Within r²SCAN+rVV10, CsErSe2 (space group R-3m) is found to have a hole eff. mass (ab plane) of 0.50 m_e and a hole effective mass along c of 4.0 m_e.
LaAuS2 (space group P21/m) was studied in r²SCAN+rVV10, where its hole eff. mass (b direction) equals 0.24 m_e and its hole effective mass along the a axis equals 1.9 m_e.
LiZnCrF₆ (space group P-31c) was studied in r²SCAN+U, where its hole eff. mass (ab plane) equals 28 m_e and its hole effective mass along c equals 14 m_e.
C₁₄H₁₀Cl₂N₄ (space group C2/c) was studied in r²SCAN+rVV10, where its effective hole mass along a direction 11° from the a axis equals 8.7 m_e, its hole effective mass at 11° from the normal to the ab plane equals 19 m_e and its hole eff. mass (b direction) equals 30 m_e.
12R-Cs₂NaAlF₆ was studied in r²SCAN, where its hole eff. mass (ab plane) equals 47 m_e.
Within r²SCAN, LaBiAl₂O₆ (space group Imm2) is found to have a hole eff. mass (b direction) of 1.4 m_e, a hole effective mass along c of 1.9 m_e and a hole effective mass along the a axis of 1.9 m_e.
Within r²SCAN, Li2PaSbO6 (space group R-3) is found to have a hole eff. mass (ab plane) of 1.7 m_e and a hole effective mass along c of 0.96 m_e.
Within r²SCAN, KNN (space group Pm) is found to have a hole effective mass along c of 1.2 m_e, a hole eff. mass (b direction) of 1.2 m_e and a hole effective mass along the a axis of 32 m_e.